We ran PBEsol on randomly placed Mo atoms on Al sites in Al in Fm-3m (2.9 per 100 lattice sites) and found that its density of states at the Fermi level is 0.40 states/(eV atom). When site-exchange disorder in cubic CoAl in No. 221 (degree of long-range order 0.00 on a scale from 0 (random) to 1 (ordered), ferromagnetic initial guess) is calculated with PBEsol (remark: the lattice partly rebuilt itself on relaxing; a cell changed shape, which a film might not allow), the density of states at the Fermi level is 0.83 states/(eV atom) and the energy above the perfect crystal is 0.367 eV/atom. When titanium atoms randomly occupying copper lattice sites in cubic Cu in No. 225 (2.9 for every 100 atomic sites of the perfect crystal) is calculated with r2SCAN on PBEsol geometries, the density of states at the Fermi level is 0.35 states/(eV atom). When a freestanding nanowire (growth direction [100], diameter 1.57 nm) of orthorhombic TiSi₂ in No. 70 (a shortest and c longest, Ti₂₂Si₄₄ per period, 66 atoms in total) is calculated with PBEsol on rescaled r2SCAN geometries (remark: partly reconstructed from the ideal cut), the density of states at the Fermi level is 0.463 states/(eV atom). We ran r2SCAN on an isolated 0.67 nm thick (0001) slab of hexagonal Re in No. 194 (3-layer slab) and found that its density of states at the Fermi level is 1.26 states/(eV atom). When a-W₄₅Si₃₀C₂₅ (amorphized by a melt-quench cycle) is calculated with PBEsol (remark: some light atoms bonded to each other; not fully relaxed; a learned potential made the glass), the density of states at the Fermi level is 0.39 states/(eV atom). We ran PBEsol on rescaled r2SCAN geometries on an isolated 1.19 nm thick (111) slab of cubic Ag in No. 225 (5 layers of atoms, upper face decorated with ordered hydrogen adatoms at an areal density of 6.9 nm⁻²) and found that its density of states at the Fermi level (per atom of the conductor) is 0.277 states/(eV atom). We ran RPBE on rescaled r2SCAN geometries on a freestanding nanowire (growth direction [110], diameter 0.78 nm) of cubic ScAl in No. 221 (Al₆Sc₆ per period, 12 atoms in total) and found that its density of states at the Fermi level is 0.659 states/(eV atom). When a free-standing 2.05 nm diameter [100] nanowire of Nb in Im-3m (60 atoms per repeat) is calculated with r2SCAN, the density of states at the Fermi level is 1.14 states/(eV atom). We ran r2SCAN on PBEsol geometries on a-Ni₃₆Al₅₄O₁₀ (amorphized by a melt-quench cycle) (remark: its elements have begun to separate, so it may depend on the cell's size; a learned potential made the glass) and found that its density of states at the Fermi level is 0.31 states/(eV atom). When a freestanding nanowire (growth direction [0001], diameter 1.06 nm) of trigonal Ni₂Al₃ in No. 164 (Al₁₉Ni₁₃ per period, 32 atoms in total) is calculated with PBEsol on rescaled r2SCAN geometries, the density of states at the Fermi level is 0.641 states/(eV atom). We ran RPBE on rescaled r2SCAN geometries on an isolated 3.95 nm thick (110) slab of cubic OsSi in No. 221 (19-layer slab) and found that its density of states at the Fermi level is 0.246 states/(eV atom).